First-principles data

Q: What does r2SCAN give for a Na interstitial (Na$_\text{i}$) in anti-bixbyite trizinc dinitride (remark: may include the filling of a band, with the framework broken)?
A: The Na binding energy (one added atom) is -1.94 eV.

Task: estimate the r2SCAN result for a Na interstitial (Na$_\text{i}$) in chromium dinitride (CrN$_2$) (P6$_3$/mmc).
Answer: Na binding energy (one added atom) -8.01 eV, intercalation voltage for one added Na atom -8.01 V, volume occupied by a single inserted Na atom 15.8 Å^3 and net spin moment change of the simulation cell after inserting one sodium atom 1 Bohr magnetons